Calculations on TlCaBr3 (No. 63) with HSE06's gap, shifted by Allen-Heine-Cardona theory (r2SCAN) and a learned potential's expansion (of a structure that only it relaxed) yield an E_g (300 K, r2SCAN phonons) of 4.07 eV.

Calculations on Ca2Si5N8 (No. 9) with HSE06's gap, shifted by Allen-Heine-Cardona theory (r2SCAN) and a learned potential's expansion (of a structure that only it relaxed) yield an E_g (300 K, r2SCAN phonons) of 4.10 eV.